Calculated properties

We ran HSE06 hybrid DFT on ScInAl2O6 (space group R3) (remark: doubtful: it includes the strain energy of another functional's geometry) and found that its E_mix (ref. ScAlO3 and InAlO3, both R3c) is 3.289 meV atom⁻¹.